DFT results

TASK run on near-interfacial V_O in an amorphous Al2O3/In3GaZn2O8 bilayer, both layers amorphous, 3.2 Å from interface 1 in a-Al2O3, coordinated by 3 Al (remark: one site in one model; not converged with the cell's size; a lower structure may be missing; the same calculation in HSE06 missed its lab check) finished: U_eff (q = +1) = -1.46 eV